Simulation summary

tetragonal LiNpSb₂ in P4/nmm was studied in r²SCAN, where its lattice-mismatch strain for the best symmetry-conserving match to a diamond(001) substrate equals 17.1 %, its area of the smallest commensurate cell on diamond(001) with at most 2% strain equals 165 Å², its ε_misfit for the best simple lattice match to diamond(001) without symmetry breaking equals 17.1 % and its epitaxial strain on diamond(001) (best simple lattice match) equals 17.1 %. tetragonal ZrNbGe in I4/mmm was studied in r²SCAN, where its lattice-mismatch strain for the best symmetry-conserving match to a diamond(001) substrate equals 7.9 %, its area of the smallest commensurate cell on diamond(001) with at most 2% strain equals 120 Å², its ε_misfit for the best simple lattice match to diamond(001) without symmetry breaking equals 7.9 % and its epitaxial strain on diamond(001) (best simple lattice match) equals 7.9 %. tetragonal LiSr₄ in I4/mmm was studied in r²SCAN, where its lattice-mismatch strain for the best symmetry-conserving match to a diamond(001) substrate equals 16.0 %, its area of the smallest commensurate cell on diamond(001) with at most 2% strain equals 165 Å², its ε_misfit for the best simple lattice match to diamond(001) without symmetry breaking equals 16.0 % and its epitaxial strain on diamond(001) (best simple lattice match) equals 16.0 %.